r²SCAN+rVV10 run on rhombohedral NaTmS2(0001) on a tetragonal CuAlSe2(101) substrate finished: work of separation per unit area = 0.240 J m⁻², shortest nearest-neighbour distance across the interface = 2.89 Å, interface dipole = -0.640 eV